Computed values

transition state of the gas-phase ligand exchange Cu(dmap)2 + BH3 → CuH(dmap) + BH2OCH(CH2N(CH3)2)(CH3), doublet path, step 1 of 2; dmap: 1-dimethylamino-2-propoxide
functional: ωB97X-D3(BJ)
magnitude of ν_imag: 109 cm-1
Cu–B distance for the extra bond between the two reactants: 2.46 angstrom
Mayer bond index of the additional Cu–B bond joining the two reactants: 0.18
sum of Hirshfeld charges on the atoms of the first reactant: 0.40 e
fragment spin population of reactant 1: 0.98

transition state of the gas-phase silylation Si(CH3)3(N(CH3)2) + Si2H6 → CH3N(CH3)Si(CH3)2SiH3 + SiH3CH3, singlet pathway
functional: ωB97X-D3(BJ)
magnitude of ν_imag: 367 cm-1
length of the additional Si–Si bond between the two reactants: 2.73 angstrom
additional inter-reactant Si–Si bond order (Mayer): 0.30
sum of Hirshfeld charges on the atoms of the first reactant: 0.26 e